Simulation summary

Calculations on SrErAl$_3$SiO$_3$N$_4$ [P6$_3$mc, #186] with r2SCAN, static, by perturbation theory yield a static d for like polarisations in the best direction of 2.63 pm/V and a powder's static d of 2.40 pm/V.